DFT results

Formula; Symmetry; Case; Functional; Remark; Result
RuPtNiSi6; Imm2; -; MACE-MPA-0 (machine-learned potential); -; volume 15 Å^3/atom
Li2SiO3; Cmc2_1; -; DFT (PBE); -; directionally averaged hole effective mass (harmonic mean) 2.453 mₑ
ordered AlP0.5As0.5; P3m1; biaxially strained by +2% in the (0001) plane; GFN1-xTB (tight binding); -; volume 22 Å^3/atom
AlB5N6; Pm; -; HSEsol; -; calculated energy band gap 3.4 eV
EuB2O4; Pbcn; -; PBE+U; -; ΔHf -3.1 eV per atom
NaLiTa2O6; Fm-3m; -; DFT-LDA; -; electron effective mass m* 0.39 mₑ
Ba2Ag2CSe; P-6m2; at 0.5 GPa; PET-MAD-S 1.6 (machine-learned potential); -; volume 25 Å^3/atom
barium strontium titanium oxide Ba2SrTi3O9; Amm2; biaxially strained by -1.6% in the (001) plane; PET-OMAD-S (machine-learned potential); -; volume 12 Å^3/atom
perovskite KMgH3; -; biaxially strained by -0.75% in the (001) plane; PBE+D3; without LO-TO splitting; highest Γ-point phonon frequency 1210 cm-1
K4OI2; I4/mmm; -; r2SCAN meta-GGA; -; calculated energy band gap 1.7 eV
IrCoAgAl; F-43m; on the lattice of IrCoNiAl; WC; -; "DOS within ~0.2 eV of EF 0.872 states/eV per atom; mean carrier speed at the Fermi energy 3.040 10⁵ m/s; spin polarization P close to the Fermi level -65.00 %; maximum site-projected spin moment 0.950 Bohr magnetons"
Ni2MnGa; Fm-3m; +1% biaxial strain in the (001) plane, other dimensions held; DFT (PBE); -; "mean nearest-neighbour (NN) spacing 2.532 angstrom; smallest first-neighbour distance of gallium 2.532 angstrom; distance from gallium to the furthest atom in its first coordination sphere 2.532 angstrom"